r²SCAN gives the (10-11) surface of VCo6Ge6 (space group P6/mmm) (3.7 Å film) a density of states within about 0.2 eV of the Fermi level of 0.656 states/eV per atom, a spin polarisation near the Fermi level of 8.18 % and a largest spin moment on one atom of 2.153 μB.

HSE predicts that a (110) slab of yttrium platinum germanide YPt2Ge (space group Pnma, No. 62) (7.6 Å thick film) has a density of states within about 0.2 eV of the Fermi level of 0.336 states/eV per atom.

WC gives HfTiGe (space group I4/mmm) a density of states within about 0.2 eV of the Fermi level of 0.899 states/eV per atom.

HSE12s+SOC predicts that a (001) slab of magnesium zirconium antimonide MgZrSb (space group I4/mmm, No. 139) (7.4 Å thick film) has a density of states within about 0.2 eV of the Fermi level of 0.469 states/eV per atom.